Computed values

Q: What does r²SCAN give for monoclinic Ag3TlGa2Se6 in C2/m?
A: The average Tl-site bond length (6 nearest neighbors) is 2.925 Å.

Task: estimate the r²SCAN result for monoclinic Tl2YBiS4 in P2/m.
Answer: average Tl-site bond length (6 nearest neighbors) 3.229 Å